Relaxed structures from a DFT study of these cases:
- solid Fe(C11H19Si)2 (C11H19Si has SMILES CC1(C)C=C[C-]([Si](C)(C)C)C=C1); molecular crystal
- gaseous Fe(C11H19Si)2 (C11H19Si has SMILES CC1(C)C=C[C-]([Si](C)(C)C)C=C1)

They can include metastable forms, forms that only their symmetry keeps from distorting, and reference structures, such as a clean host or a free molecule. Many lattices were held, and may come from another functional.

The crystal (Fe(C11H19Si)2), relaxed in rev-vdW-DF2 with the lattice free:
{"group": "P2_1/c", "cell": {"a": 21.151, "b": 11.256, "c": 21.695, "beta": 118.8}, "sites": [["C", "4e", 0.0064, 0.666, 0.5165], ["C", "4e", 0.0228, 0.6457, 0.1268], ["C", "4e", 0.0249, 0.1116, 0.6591], ["C", "4e", 0.0263, 0.6058, 0.1915], ["C", "4e", 0.0425, 0.5579, 0.0908], ["C", "4e", 0.0431, 0.0133, 0.7133], ["C", "4e", 0.0484, 0.5876, 0.6684], ["C", "4e", 0.0565, 0.6359, 0.8852], ["C", "4e", 0.0593, 0.0593, 0.6178], ["C", "4e", 0.0626, 0.2277, 0.694], ["C", "4e", 0.1029, 0.1789, 0.9284], ["C", "4e", 0.1645, 0.0769, 0.3499], ["C", "4e", 0.1869, 0.6873, 0.2735], ["C", "4e", 0.1897, 0.112, 0.1306], ["C", "4e", 0.1908, 0.0424, 0.5534], ["C", "4e", 0.1968, 0.6962, 0.2136], ["C", "4e", 0.1981, 0.5873, 0.3815], ["C", "4e", 0.2051, 0.7322, 0.0603], ["C", "4e", 0.206, 0.0156, 0.782], ["C", "4e", 0.2155, 0.5918, 0.1875], ["C", "4e", 0.2175, 0.0173, 0.7232], ["C", "4e", 0.2273, 0.5933, 0.3292], ["C", "4e", 0.272, 0.0938, 0.1706], ["C", "4e", 0.2819, 0.5164, 0.7767], ["C", "4e", 0.2843, 0.0928, 0.3125], ["C", "4e", 0.2932, 0.5151, 0.7178], ["C", "4e", 0.2961, 0.2332, 0.4403], ["C", "4e", 0.301, 0.0874, 0.1182], ["C", "4e", 0.3031, 0.1969, 0.2863], ["C", "4e", 0.3083, 0.5416, 0.9463], ["C", "4e", 0.3097, 0.6111, 0.3695], ["C", "4e", 0.3128, 0.1877, 0.2263], ["C", "4e", 0.3353, 0.5727, 0.1503], ["C", "4e", 0.3967, 0.6812, 0.5721], ["C", "4e", 0.436, 0.7281, 0.8051], ["C", "4e", 0.4399, 0.5597, 0.8816], ["C", "4e", 0.4447, 0.1374, 0.6154], ["C", "4e", 0.4523, 0.088, 0.8318], ["C", "4e", 0.4561, 0.5139, 0.7862], ["C", "4e", 0.4571, 0.0573, 0.4088], ["C", "4e", 0.4733, 0.105, 0.3081], ["C", "4e", 0.4741, 0.6123, 0.8402], ["C", "4e", 0.477, 0.1449, 0.373], ["C", "4e", 0.4946, 0.1664, 0.9836], ["Fe", "4e", 0.1217, 0.5673, 0.1933], ["Fe", "4e", 0.3779, 0.0674, 0.3064], ["H", "4e", 0.0094, 0.2432, 0.0191], ["H", "4e", 0.024, 0.6718, 0.2275], ["H", "4e", 0.0247, 0.0021, 0.153], ["H", "4e", 0.0281, 0.091, 0.0137], ["H", "4e", 0.0429, 0.2393, 0.2296], ["H", "4e", 0.0473, 0.611, 0.7172], ["H", "4e", 0.051, 0.5853, 0.0469], ["H", "4e", 0.0511, 0.2034, 0.1538], ["H", "4e", 0.054, 0.0371, 0.7665], ["H", "4e", 0.0626, 0.6429, 0.5312], ["H", "4e", 0.066, 0.7068, 0.9238], ["H", "4e", 0.0796, 0.6654, 0.8516], ["H", "4e", 0.0834, 0.1202, 0.5955], ["H", "4e", 0.0855, 0.5557, 0.9137], ["H", "4e", 0.1053, 0.5818, 0.6807], ["H", "4e", 0.1109, 0.192, 0.8822], ["H", "4e", 0.1215, 0.2168, 0.7245], ["H", "4e", 0.1218, 0.0887, 0.949], ["H", "4e", 0.1314, 0.0381, 0.5264], ["H", "4e", 0.1365, 0.1503, 0.3133], ["H", "4e", 0.1376, 0.2431, 0.969], ["H", "4e", 0.1391, 0.5755, 0.3542], ["H", "4e", 0.145, 0.5066, 0.82], ["H", "4e", 0.147, 0.7475, 0.0393], ["H", "4e", 0.1477, 0.0779, 0.3907], ["H", "4e", 0.1631, 0.0369, 0.0943], ["H", "4e", 0.1643, 0.7362, 0.7877], ["H", "4e", 0.1679, 0.1177, 0.1674], ["H", "4e", 0.1752, 0.1943, 0.0989], ["H", "4e", 0.1842, 0.7214, 0.6831], ["H", "4e", 0.1983, 0.1003, 0.8025], ["H", "4e", 0.2076, 0.1253, 0.5843], ["H", "4e", 0.2078, 0.049, 0.5128], ["H", "4e", 0.2108, 0.6702, 0.4123], ["H", "4e", 0.2159, 0.7295, 0.0154], ["H", "4e", 0.2195, 0.1022, 0.6996], ["H", "4e", 0.2227, 0.5131, 0.4188], ["H", "4e", 0.2343, 0.6906, 0.5929], ["H", "4e", 0.2682, 0.1889, 0.9077], ["H", "4e", 0.276, 0.0134, 0.0808], ["H", "4e", 0.2797, 0.6013, 0.8004], ["H", "4e", 0.2847, 0.2314, 0.4848], ["H", "4e", 0.2886, 0.1704, 0.0874], ["H", "4e", 0.2909, 0.6243, 0.9152], ["H", "4e", 0.2914, 0.5477, 0.987], ["H", "4e", 0.3006, 0.5999, 0.6973], ["H", "4e", 0.3161, 0.2207, 0.8169], ["H", "4e", 0.3242, 0.6935, 0.401], ["H", "4e", 0.3317, 0.6163, 0.3328], ["H", "4e", 0.3356, 0.2361, 0.7121], ["H", "4e", 0.3361, 0.5361, 0.4059], ["H", "4e", 0.3523, 0.5744, 0.1097], ["H", "4e", 0.3537, 0.012, 0.6791], ["H", "4e", 0.3545, 0.2463, 0.4619], ["H", "4e", 0.36, 0.0751, 0.1453], ["H", "4e", 0.362, 0.7454, 0.5315], ["H", "4e", 0.3641, 0.6444, 0.1879], ["H", "4e", 0.3677, 0.5383, 0.9732], ["H", "4e", 0.3771, 0.7167, 0.7746], ["H", "4e", 0.3773, 0.591, 0.5517], ["H", "4e", 0.3889, 0.695, 0.6183], ["H", "4e", 0.3955, 0.0817, 0.8196], ["H", "4e", 0.4154, 0.0576, 0.5866], ["H", "4e", 0.4156, 0.6204, 0.9039], ["H", "4e", 0.4216, 0.1669, 0.649], ["H", "4e", 0.4354, 0.2086, 0.5771], ["H", "4e", 0.4385, 0.1436, 0.9691], ["H", "4e", 0.445, 0.5376, 0.7329], ["H", "4e", 0.4472, 0.7028, 0.3451], ["H", "4e", 0.4488, 0.0849, 0.4529], ["H", "4e", 0.4531, 0.1111, 0.7828], ["H", "4e", 0.4557, 0.7389, 0.2695], ["H", "4e", 0.471, 0.591, 0.4866], ["H", "4e", 0.4757, 0.1711, 0.2722], ["H", "4e", 0.4763, 0.5014, 0.3474], ["H", "4e", 0.4892, 0.7432, 0.4805], ["Si", "4e", 0.0049, 0.197, 0.9041], ["Si", "4e", 0.2351, 0.5899, 0.1118], ["Si", "4e", 0.2649, 0.0915, 0.3883], ["Si", "4e", 0.4946, 0.6979, 0.596]]}

A free molecule (22 C, 1 Fe, 38 H and 2 Si atoms), relaxed in rev-vdW-DF2:
63
pbc="F F F"
H -1.327 -2.444 3.945
H -2.632 -2.754 2.771
H -2.046 -1.09 3.03
H 0.412 -4.014 0.979
H -1.227 -4.447 1.542
H 0.089 -4.199 2.726
H 1.636 0.881 3.332
H 0.801 2.176 4.233
H 2.244 2.556 3.26
H 1 4.332 1.974
H -0.455 4.012 2.961
H -0.551 3.943 1.178
H 0.834 -1.84 -3.593
H 2.439 -1.321 -4.148
H 1.304 -0.124 -3.488
H 4.04 -3.213 -2.388
H 2.502 -3.946 -1.867
H 3.663 -3.361 -0.654
H 4.159 -0.269 -0.317
H 3.27 0.878 -1.348
H 4.509 -0.185 -2.055
H -4.085 0.306 -0.829
H -3.067 -0.774 -1.81
H -4.21 0.338 -2.6
H -0.847 0.357 -3.611
H -0.375 2.075 -3.542
H -1.893 1.599 -4.331
H -3.563 3.412 -0.896
H -3.715 3.379 -2.671
H -2.259 4.07 -1.91
H -2.28 -1.743 0.366
H 0.791 -1.178 3.092
H -1.185 0.977 3.035
H 2.207 1.706 0.768
H -0.714 -1.584 -1.579
H 2.476 -0.963 1.283
H -2.624 0.887 1.016
H 0.904 1.681 -1.368
C -1.735 -2.143 2.966
C -0.332 -3.843 1.771
C 1.332 1.937 3.297
C 0.087 3.717 2.046
C -0.699 -2.35 1.859
C 0.445 2.221 2.083
C 1.669 -1.155 -3.376
C 3.23 -3.149 -1.644
C 3.699 -0.135 -1.309
C -3.502 0.236 -1.761
C -1.228 1.381 -3.479
C -3.006 3.263 -1.835
C -1.199 -1.766 0.549
C 0.511 -1.455 2.07
C -0.778 1.319 2.078
C 1.112 1.721 0.812
C -0.323 -1.658 -0.559
C 1.47 -1.326 1.048
C -1.598 1.261 0.935
C 0.385 1.69 -0.404
C 1.086 -1.475 -0.334
C -1.041 1.498 -0.374
Si 2.405 -1.455 -1.673
Si -2.177 1.571 -1.868
Fe -0.04 -0.02 0.616
